Computed values

Compound  Symmetry  Case  Method  Remark  Result
trigonal Zr₂TiVS₈  P3̄m1  at p = 2 GPa  LDA (VWN)+U  -  maximum site-projected spin moment 1.198 Bohr magnetons
monoclinic TiPt₃S₃Te₄Se  Cm  (100) plane strained biaxially by +2.4%, remaining dimensions unchanged  r²SCAN+D3(BJ)  -  calculated E_gap 0.00 eV
orthorhombic Ba₄YBiO₈  Cmmm  -  DFT-PBEsol  doubtful  hole conductivity effective mass (directional harmonic mean) 3.001 mₑ
cubic Pd₆Mg₂B  Fm3̄m  -  DFT-PBEsol  -  bulk modulus K 160 GPa
orthorhombic Ti₂TaRh  Ama2  -  hybrid DFT (HSE06)  -  density of electronic states g(E) within roughly 0.2 eV on either side of the Fermi level 0.629 states/eV per atom
trigonal Y₂O  P3̄m1  cell parameters taken from Sc₂O  SCAN+rVV10  -  density of electronic states g(E) within roughly 0.2 eV on either side of the Fermi level 0.780 states/eV per atom; mean Fermi speed 2.591 10⁵ m/s
Mn2N  P-31m  spins up-up-down  WC  doubtful  atomic volume 9.6 Å^3/atom
monoclinic Cd₆S₂SeTe₃  Cm  -  GW (G₀W₀@r²SCAN)  -  calculated E_gap 1.28 eV
monoclinic ordered In₀.₆Ga₀.₄Sb  C2  -  DFT (r2SCAN)  -  atomic volume 32.5 Å^3/atom
tetragonal V₅CoPb₂  P4̄m2  -  MACE-MPA-0 (machine-learned potential)  -  atomic volume 15.3 Å^3/atom
trigonal Pt₂Mg₃  P3̄m1  -  hybrid DFT (HSE06)  -  bulk modulus K 91 GPa
CsCl-type cobalt monosilicide  -  uniaxial strain ∥ [001]: -0.8%  rSCAN  doubtful: the average over energy may be far from the value at the Fermi level itself, and can even change the other way  density of electronic states g(E) within roughly 0.2 eV on either side of the Fermi level 0.534 states/eV per atom
tetragonal Sr₂RuMnO₆  P4/mcc  -  DFT-PBEsol  -  net magnetization 0.33 μB per atom
orthorhombic Mg₃RuPd₂InPb₂  Amm2  cell parameters taken from Mg₃RuPd₂InGe₂  DFT (r2SCAN)  doubtful  density of electronic states g(E) within roughly 0.2 eV on either side of the Fermi level 0.360 states/eV per atom
triclinic ordered MgPbTe₀.₇₅S₀.₂₅Se  P1  -  MN12-SX  -  calculated lowest direct band-gap energy E_dir 1.446 eV
monoclinic Rb₂K₂AgAuAs₂  Pm  -  DFT-PBEsol  -  me* 0.36 mₑ